First-principles data

* magnesium lead tin sulfide MgPb$_2$Sn$_2$S$_5$ (Imm2, #44), in the MgPb$_2$Sn$_2$Se$_5$ lattice: HSE06 (remark: doubtful: the cells may differ in a second way, such as a distortion that only some of them made, so their differences needn't come from the stated change) calculated bandgap energy 1.04 eV
* cadmium zinc sulfide CdZn$_6$S$_7$ (R3m, #160): PET-MAD-S 1.6+D3(BJ) (machine-learned potential) V/N 20.0 Å3/atom
* potassium zinc antimonide K$_4$ZnSb$_2$ (R-3m, #166): PET-OMAD-S (machine-learned potential) V/N 41.4 Å3/atom
* zincblende indium phosphide (F-43m, #216), ε$_{biax}$ = -1.5% in the (110) plane: TM strain energy 4.831 meV per atom, direction-averaged in-plane stress σ$_{ip}$ (positive for tension) -1.994 GPa